First-principles data

| Crystal | Space group | System | Functional | Remark | Result |
|---|---|---|---|---|---|
| β-gallium(III) oxide | - | fluorine-on-oxygen substitution adjacent to a calcium-on-gallium substitution, energetically preferred configuration in each charge state | DD-r2SCAN | the supercell may bias an open shell's anisotropy; not checked against measurements | slope of the formation energy with tensile biaxial strain in the (001) plane (charge +1, Fermi level at the valence band top) -245 meV/%; slope of the formation energy with tensile strain under uniaxial stress along [100] (charge +1, Fermi level at the valence band top) -55 meV/% |
| cubic calcium fluoride | - | interstitial fluorine adjacent to interstitial fluorine, energetically preferred configuration in each charge state | DFT (r2SCAN) | the supercell may bias an open shell's anisotropy; not checked against measurements | slope of the formation energy with tensile biaxial strain in the (001) plane (charge 0, minimum over orientations) -131 meV/%; slope of the formation energy with tensile biaxial strain in the (001) plane (charge 0, maximum over orientations) -98 meV/%; slope of the formation energy with tensile strain under uniaxial stress along [110] (charge 0, minimum over orientations) -57 meV/%; slope of the formation energy with tensile strain under uniaxial stress along [110] (charge 0, maximum over orientations) -12 meV/% |
| monoclinic hafnia | P2$_{1}$/c | niobium-on-hafnium substitution adjacent to a fluorine-on-oxygen substitution, energetically preferred configuration in each charge state | DFT (r2SCAN) | the supercell may bias an open shell's anisotropy; not checked against measurements | slope of the formation energy with tensile biaxial strain in the (001) plane (charge 0) -10 meV/%; slope of the formation energy with tensile strain under uniaxial stress along [100] (charge 0) -26 meV/% |
| rutile stannic oxide | P4$_{2}$/mnm | rhenium-on-tin substitution, energetically preferred configuration in each charge state | hybrid DFT (HSE06) | the supercell may bias an open shell's anisotropy; not checked against measurements | slope of the formation energy with tensile biaxial strain in the (001) plane (charge +2, Fermi level at the valence band top) 107 meV/%; slope of the formation energy with tensile strain under uniaxial stress along [100] (charge +2, Fermi level at the valence band top) 22 meV/% |